Relaxed structures from a DFT study of the aqueous cleavage of the Si-N bond of Si(OH)3-N(SiH3)2 (a cluster model of silicon nitride) by H2O2 (keeping its O-O bond); 3 further explicit waters

They can include metastable forms and fragments. Learned potentials proposed many of the starting structures.

The reactants' complex (17 H, 1 N, 8 O and 3 Si atoms, singlet), relaxed in B3LYP-D4 in a continuum of water:
29
pbc="F F F"
O 1.536 -0.359 -0.047
Si 0.08 -0.404 -0.787
O -0.047 0.571 -2.097
O -1.098 0.123 0.241
N -0.11 -2.027 -1.314
Si 1.053 -3.248 -0.854
Si -1.463 -2.481 -2.322
O -1.999 2.642 -0.265
O -0.901 3.005 -1.128
O 1.58 1.376 2.028
O -0.666 0.056 2.927
O 0.911 3.689 0.684
H 1.665 0.28 0.699
H -0.319 1.499 -1.9
H -0.985 0.009 1.217
H 1.131 -3.414 0.617
H 0.586 -4.523 -1.456
H 2.409 -2.953 -1.374
H -2.121 -3.697 -1.783
H -1.034 -2.772 -3.714
H -2.437 -1.366 -2.341
H -1.775 1.704 -0.026
H -0.194 3.297 -0.475
H 2.325 1.405 2.647
H 1.181 2.882 1.185
H -0.52 -0.803 3.356
H -1.343 0.499 3.463
H 0.827 0.975 2.521
H 1.729 4.034 0.296

The products' complex (17 H, 1 N, 8 O and 3 Si atoms, singlet), relaxed in B3LYP-D4 in a continuum of water:
29
pbc="F F F"
O 0.092 -2.07 1.763
Si 0.719 -0.811 0.938
O 0.752 -1.338 -0.594
O -0.091 0.59 1.154
N -2.794 0.446 0.464
Si -3.511 -0.615 1.662
Si -2.731 0.116 -1.257
O 3.194 -1.391 1.264
O 2.225 -0.333 1.491
O 1.922 0.533 -2.144
O 4.222 -0.473 -1.007
O 0.856 2.549 -0.661
H -0.069 -1.978 2.714
H 1.13 -0.718 -1.27
H -1.068 0.576 0.95
H -4.985 -0.452 1.75
H -2.92 -0.316 2.988
H -3.196 -2.003 1.256
H -4.012 0.433 -1.939
H -2.44 -1.327 -1.412
H -1.655 0.933 -1.865
H 3.637 -1.066 0.422
H 1.574 1.358 -1.715
H 3.463 -0.049 -1.473
H 1.766 0.628 -3.096
H -2.972 1.437 0.664
H 4.867 0.239 -0.871
H 0.513 1.979 0.061
H 1.512 3.123 -0.237

An intermediate (17 H, 1 N, 8 O and 3 Si atoms, singlet), relaxed in B3LYP-D4 in a continuum of water:
29
pbc="F F F"
O 2.177 0.055 -2.275
Si 0.675 0.198 -1.553
O -0.049 1.734 -1.488
O -0.206 -0.171 -2.992
N 0.082 -1.157 -0.595
Si 1.14 -2.135 0.375
Si -1.587 -1.604 -0.762
O 2.284 1.928 -0.015
O 1.5 0.714 0.084
O -1.197 -0.776 3.161
O -1.606 2.568 0.57
O 0.031 1.232 2.024
H 2.929 0.226 -1.691
H -0.523 1.952 -2.304
H 0.039 -1.01 -3.406
H 0.594 -3.519 0.393
H 2.501 -2.178 -0.211
H 1.258 -1.7 1.79
H -1.847 -2.554 -1.875
H -2.015 -2.278 0.496
H -2.441 -0.407 -0.95
H 1.647 2.546 -0.428
H 0.665 0.937 1.22
H -1.773 -1.265 2.551
H -0.548 -1.434 3.462
H -1.537 3.531 0.661
H -1.081 2.337 -0.239
H -0.429 0.424 2.426
H -0.683 1.805 1.571

An intermediate (17 H, 1 N, 8 O and 3 Si atoms, singlet), relaxed in B3LYP-D4 in a continuum of water:
29
pbc="F F F"
O -0.291 -1.565 2.024
Si -0.168 -0.397 0.842
O -0.822 -0.754 -0.634
O 0.226 1.179 1.218
N -2.055 0.142 1.391
Si -2.985 0.873 0.024
Si -2.099 1.117 2.909
O 1.809 -2.091 0.109
O 1.536 -0.708 0.44
O 2.655 0.213 -3.416
O 1.012 -1.693 -2.45
O 3.366 0.825 -0.86
H 0.492 -2.129 2.104
H 0.816 -2.385 -3.099
H 1.167 1.41 1.187
H -2.115 1.798 -0.722
H -4.083 1.655 0.65
H -3.57 -0.193 -0.806
H -3.415 0.864 3.539
H -1.996 2.54 2.531
H -1.019 0.699 3.82
H 1.625 -2.104 -0.867
H 2.171 0.955 -3.81
H 2.94 0.534 -2.521
H 1.59 -1.023 -2.906
H -2.497 -0.764 1.596
H -0.213 -1.043 -1.352
H 2.692 0.302 -0.358
H 3.23 1.744 -0.584
